crystal  space group  system  method  remark  result
W2SO5  P4mm  +1.5% biaxial strain in the (110) plane  r2SCAN+rVV10  doubtful: it relaxed to a cell whose proportions differ from the given one's by over 8%  strain energy 5.353 meV per atom; average in-plane stress (σxx + σyy)/2 (tensile > 0) 3.174 GPa
Mg2Sc2Ni  I4/mmm  +2% biaxial strain in the (001) plane, other dimensions held  MACE-MPA-0 (machine-learned potential)  -  strain energy 6.736 meV per atom; average in-plane stress (σxx + σyy)/2 (tensile > 0) 2.541 GPa
cubic Laves phase NbCr2  -  +1% isotropic strain within the (001) plane  MACE-MPA-0 (machine-learned potential)  -  strain energy 2.166 meV per atom; average in-plane stress (σxx + σyy)/2 (tensile > 0) 2.458 GPa
YTeH  P-6m2, hexagonal  -2.4% [0001] uniaxial strain  MS-PBEl  -  strain energy 4.777 meV per atom; uniaxial normal stress (compression negative) -3.135 GPa
MgB2SeS3  Cm, monoclinic  +2.25% isotropic strain within the (100) plane  optPBE-vdW  -  strain energy 6.095 meV per atom; average in-plane stress (σxx + σyy)/2 (tensile > 0) 2.392 GPa
Ag2CdGeSeTe3  Cm  +2% uniaxial strain along [100]  vdW-DF-C09  -  strain energy 1.213 meV per atom; uniaxial normal stress (compression negative) 0.620 GPa
TaNi6Sn  P4/mmm  +1% biaxial strain in the (110) plane  PET-OMat-S (machine-learned potential)  -  strain energy 2.614 meV per atom; average in-plane stress (σxx + σyy)/2 (tensile > 0) 3.271 GPa
Ca2In3GaTe8  Pm, monoclinic  +3.6% isotropic strain within the (010) plane  r²SCAN  -  strain energy 15.97 meV per atom; average in-plane stress (σxx + σyy)/2 (tensile > 0) 1.905 GPa
B1 cadmium sulphide  -  +1% biaxial (110) strain at constant perpendicular cell length  PBEsol  -  strain energy 1.831 meV per atom; average in-plane stress (σxx + σyy)/2 (tensile > 0) 1.835 GPa
YSc2InN4  I4/mmm, tetragonal  -1% [110] uniaxial strain  PET-MAD-S 1.6 (machine-learned potential)  -  strain energy 1.182 meV per atom; uniaxial normal stress (compression negative) -3.060 GPa
CuAl  Pm-3m  +0.8% biaxial strain in the (001) plane  PBEsol  doubtful: the k-mesh, or the interpolation on it, may be too coarse  strain energy -1.614 meV per atom; average in-plane stress (σxx + σyy)/2 (tensile > 0) -2.372 GPa
hexagonal lanthana  P-3m1, trigonal  -3% [11-20] uniaxial strain  PET-OMAD-S (machine-learned potential)  doubtful: it relaxed to a cell whose proportions differ from the given one's by over 8%  strain energy 7.687 meV per atom; uniaxial normal stress (compression negative) -4.085 GPa
MnAlSn  Pnma, orthorhombic  -0.8% isotropic strain within the (001) plane  PBEsol  -  strain energy 1.042 meV per atom; average in-plane stress (σxx + σyy)/2 (tensile > 0) -1.386 GPa
hcp ruthenium  -  -1.5% [0001] uniaxial strain  HSE06  doubtful  strain energy 6.935 meV per atom
LaLu3O6  Pmn21, orthorhombic  +2% isotropic strain within the (100) plane  PBEsol  -  strain energy 8.615 meV per atom; average in-plane stress (σxx + σyy)/2 (tensile > 0) 5.338 GPa
SrCO3  R3m  +2% uniaxial strain along [1-100]  r²SCAN  -  strain energy 1.931 meV per atom; uniaxial normal stress (compression negative) 2.401 GPa